With HSE06 ΔSCF on r²SCAN+rVV10 geometries, we obtain for a surface Al atom (bonded to 3 O, and to Cl of the adsorbate; 0.4 Å above the adsorbate-free surface's top heavy atom) beside reacted WOCl4 (split into Cl2OW (on Al and O) and 2 × Cl (on Al)) on clean α-Al2O3(0001) (adsorbed at an areal density of 0.73/nm²) (remark: its lab check passed, but had no case like this; its calibration, in a metal, may not carry over; other products may be lower) an EB(Al 2p3/2) (adsorbate-free surface E_vac = 0, calibrated to one experimental line) of 79.03 eV.
With HSE06, we obtain for the aluminum–aluminum complex (AlHf–AlHf) in ordered Hf0.5Zr0.5O2 (Pc) (polar orthorhombic phase, Hf and Zr in alternate (001) planes, charge -1, spin 1/2, about C1 symmetry, nucleus: O with 1 Al at 1.86 Å and 1 Zr at 2.22 Å, with the most spin) (remark: this charge is never the stable one) an isotropic ¹⁷O HFCC of -47.4 MHz, an axial component of the ¹⁷O hyperfine tensor, (A∥ − A_iso)/2 of -113 MHz, a ¹⁷O quadrupole coupling constant of -12.1 MHz, an asymmetry parameter of the electric-field-gradient (EFG) tensor of 0.48, a Voronoi atomic spin population ρ of 0.731 electrons and a s-orbital spin population in the atom's PAW sphere of 0.011 electrons.